crystal, symmetry, system, functional, result, lab value
Sm2MgCu2, P4/mbm, -, r²SCAN, density ρ 6.70 g/cm3; formation energy with respect to competing phases -16 meV atom⁻¹; density of states at the Fermi level 0.88 per eV per atom, -
β-K2SO4-type barium orthosilicate, -, -, r²SCAN, density ρ 5.44 g/cm3; formation energy with respect to competing phases -76 meV atom⁻¹; E_coh 6.14 eV/atom, density 5.48 g/cm³ (Eu2+-activated phosphor)
ZnMnTeO6, P42nm, -, r2SCAN+U, density ρ 6.09 g/cm3; formation energy with respect to competing phases 10 meV atom⁻¹, -
gadolinium hafnate, Fd-3m, -, r²SCAN, density ρ 8.90 g/cm3; formation energy with respect to competing phases -1 meV atom⁻¹; E_coh 7.49 eV/atom, -
Y3GaSe2, Immm, -, r²SCAN, density ρ 5.55 g/cm3; formation energy with respect to competing phases 2 meV atom⁻¹; E_coh 5.03 eV/atom; density of states at the Fermi level 0.19 per eV per atom, -
Ta2Ga4C5, R-3m, -, r²SCAN, density ρ 9.01 g/cm3; formation energy with respect to competing phases 353 meV atom⁻¹; E_coh 5.84 eV/atom; density of states at the Fermi level 0.15 per eV per atom, -
Sc4GeTe3, P2/c, -, r²SCAN, density ρ 5.37 g/cm3; formation energy with respect to competing phases 9 meV atom⁻¹; E_coh 4.62 eV/atom; density of states at the Fermi level 0.47 per eV per atom, -
Hf3Zr2N4, C2/m, -, r²SCAN, density ρ 10.90 g/cm3; formation energy with respect to competing phases 44 meV atom⁻¹; E_coh 7.24 eV/atom; density of states at the Fermi level 0.33 per eV per atom, -
tristrontium aluminate, I4/mmm, -, r²SCAN, density ρ 4.83 g/cm3; formation energy with respect to competing phases 43 meV atom⁻¹; E_coh 5.86 eV/atom, -
CaIn2Bi, P4mm, -, r2SCAN+rVV10, density ρ 7.06 g/cm3; E_coh 2.98 eV/atom; density of states at the Fermi level 0.324 per eV per atom, -
potassium bisulfide, P21/m, -, r²SCAN, density ρ 1.73 g/cm3; formation energy with respect to competing phases -170 meV atom⁻¹; E_coh 2.96 eV/atom, "KSH (B22, R-3m): density 1.71 g/cm³"
AgHgAsO4, Fdd2, -, r²SCAN, density ρ 7.35 g/cm3; formation energy with respect to competing phases 5 meV atom⁻¹; E_coh 3.38 eV/atom, -
Mn5Al, Cmmm, no spin, r²SCAN, density ρ 7.67 g/cm3; E_coh 2.96 eV/atom; density of states at the Fermi level 1.495 per eV per atom, -
LaHS, P63/mmc, -, r²SCAN, density ρ 5.24 g/cm3; formation energy with respect to competing phases -99 meV atom⁻¹; E_coh 4.92 eV/atom, -
famatinite Cu3SbS4, I-42m, -, r²SCAN, density ρ 4.73 g/cm3; formation energy with respect to competing phases 15 meV atom⁻¹; E_coh 3.56 eV/atom; density of states at the Fermi level 0.13 per eV per atom, "density 4.635 g/cm³ (famatinite, 300 K)"
SrNi5P2, R-3m, -, r²SCAN, density ρ 6.62 g/cm3; formation energy with respect to competing phases 78 meV atom⁻¹; E_coh 4.52 eV/atom; density of states at the Fermi level 0.68 per eV per atom, -
spinel Mn ferrite, -, -, r²SCAN, density ρ 5.06 g/cm3; formation energy with respect to competing phases 1 meV atom⁻¹; E_coh 5.21 eV/atom, density 5.03 g/cm³ (spinel)
RbTbO2, R-3m, -, r2SCANh, density ρ 6.66 g/cm3; formation energy with respect to competing phases -114 meV atom⁻¹, -
HoY3N4, Pm-3m, -, r²SCAN, density ρ 6.95 g/cm3; formation energy with respect to competing phases 1 meV atom⁻¹, -
Ca3Ag6In5, Immm, -, r²SCAN, density ρ 6.91 g/cm3; formation energy with respect to competing phases 18 meV atom⁻¹; E_coh 2.87 eV/atom; density of states at the Fermi level 0.41 per eV per atom, -
Tb2OCl3, C2/m, -, r2SCAN+rVV10, density ρ 5.60 g/cm3; formation energy with respect to competing phases 2 meV atom⁻¹, -
In4Sb3Se, I-42m, -, r2SCAN+rVV10, density ρ 5.44 g/cm3; formation energy with respect to competing phases 103 meV atom⁻¹; E_coh 2.92 eV/atom; density of states at the Fermi level 0.26 per eV per atom, -
MnCo3Ga2, Cmmm, -, r²SCAN, density ρ 8.72 g/cm3; formation energy with respect to competing phases 14 meV atom⁻¹; E_coh 4.03 eV/atom; density of states at the Fermi level 0.44 per eV per atom, -
columbite-type cadmium metavanadate, -, -, r²SCAN, density ρ 5.17 g/cm3; formation energy with respect to competing phases 22 meV atom⁻¹; E_coh 5.33 eV/atom, CdV2O6 (C2/m): density 4280 kg/m³
LaZnSbO, P4/nmm, -, r²SCAN, density ρ 6.63 g/cm3; formation energy with respect to competing phases -69 meV atom⁻¹; E_coh 4.63 eV/atom, -
CaAg2(CO3)2, P-1, -, optB86b-vdW, density ρ 4.51 g/cm3; formation energy with respect to competing phases 29 meV atom⁻¹, -
Ti2CAs, P63/mmc, -, r²SCAN, density ρ 5.72 g/cm3; formation energy with respect to competing phases 13 meV atom⁻¹; E_coh 5.96 eV/atom; density of states at the Fermi level 0.64 per eV per atom, -
Sc3As2S, P-3m1, -, r²SCAN, density ρ 4.47 g/cm3; formation energy with respect to competing phases 11 meV atom⁻¹; E_coh 5.24 eV/atom; density of states at the Fermi level 0.29 per eV per atom, -
AcGaO3, Pm-3m, -, r²SCAN, density ρ 9.31 g/cm3; formation energy with respect to competing phases -42 meV atom⁻¹; E_coh 5.91 eV/atom, -
alpha-gallia, -, -, r²SCAN, density ρ 6.46 g/cm3; formation energy with respect to competing phases 18 meV atom⁻¹; E_coh 4.91 eV/atom, "density 6.44 g/cm³ (α, X-ray density); Ga2O3 (C2/m): cohesive energy 4.94 eV per atom (heats of formation)"
MgAlCrS4, Pnma, -, r2SCAN+rVV10, density ρ 2.90 g/cm3; formation energy with respect to competing phases -8 meV atom⁻¹; E_coh 4.43 eV/atom, -
Mg2MnF6, P42/mnm, -, r2SCAN+U+rVV10, density ρ 3.49 g/cm3; formation energy with respect to competing phases 8 meV atom⁻¹, -